DFT results

| compound | symmetry | functional | result |
|---|---|---|---|
| F6Rb2Sn | P-3m1, No. 164 | r2SCAN+SOC | band gap Eg including spin-orbit coupling (r2SCAN) 6.50 eV |
| CNb3Pt | Cmcm, No. 63 | r2SCAN meta-GGA | V/N 15.2 Å^3/atom |
| B6CrO18Sr6Y | R-3, No. 148 | r2SCAN+U | EFG Vzz (Sr) -5.44 ×10²¹ V/m²; Sr quadrupolar asymmetry parameter ηQ 0.67; Sr NQCC (absolute value) 40.1 MHz; position of the highest-frequency peak in the strontium NQR spectrum 6.43 MHz; EFG Vzz (Y) -4.07 ×10²¹ V/m²; Y quadrupolar asymmetry parameter ηQ 0.00 |
| CoSiY2 | Amm2, No. 38 | r2SCAN meta-GGA | occupation n_4d per Y atom 2.1; occupied Y 4d band center relative to the Fermi level -1.73 eV; occupation n_3d per Co atom 7.8; occupied Co 3d band center relative to the Fermi level -1.97 eV; occupation n_3p per Si atom 3.3; occupied Si 3p band center relative to the Fermi level -2.26 eV |
| Au2Zn8Sn | C2/m | r2SCAN meta-GGA | interband contribution to ε2 at 0.5 eV 181; interband contribution to ε2 at 0.75 eV 104; interband contribution to ε2 at 1 eV 63; interband contribution to ε2 at 1.25 eV 41; interband contribution to ε2 at 1.5 eV 30; interband contribution to ε2 at 2 eV 14 |
| Au2Bi3 | C2/c | r2SCAN+rVV10 | interband contribution to ε2 at 3 eV 10; interband contribution to ε2 at 5 eV 4.5 |
| F6K2NiRh | I4/mmm, No. 139 | r2SCAN+U | nickel site moment 1.71 μB; rhodium site moment -0.65 μB |
| CuFePt3 | C2/c, No. 15 | r2SCAN meta-GGA | D(EF) 0.62 per eV per atom |
| HfO6Se2 | P21/c, No. 14 | r2SCAN meta-GGA | computed E_gap 4.66 eV |
| BaLa2O14Te5 | C2/c, No. 15 | r2SCAN meta-GGA | mean Bader charge on barium atoms 1.67 e; mean Bader charge on lanthanum atoms 2.28 e; mean Bader charge on tellurium atoms 2.31 e; mean Bader charge on oxygen atoms -1.27 e |
| LaAg3S3 | R-3 | r2SCAN meta-GGA | V/N 22.9 Å^3/atom |
| Sr4Ca3 | Immm | r2SCAN meta-GGA | ρλ figure of merit along the worst transport axis 82.1 ×10⁻¹⁶ Ω m² |